First-principles data

| Crystal | Space group | Case | Theory | Calculated band gap [eV] | lab value |
|---|---|---|---|---|---|
| willemite-II Si3N4 | I-43d | +3% biaxial strain in the (001) plane, other dimensions held | GFN1-xTB (tight binding) | 4.3 | unstrained Si3N4 (amorphous): band gap = 5.0 eV (298 K) |
| SnSi2 | C2/m | - | HSEsol | 0.8 | - |
| wurtzite AlN | P63mc | -0.75% biaxial strain in the (0001) plane | GW (G₀W₀@PBE) | 6.0 | unstrained AlN (2H, P63mc): band gap = 6.2 eV (direct) |
| Ta2O5 | Cmmm | started as P2/m | HSEsol | 3.5 | Ta2O5 (phase not stated): band gap = 4.0 eV (approximate) |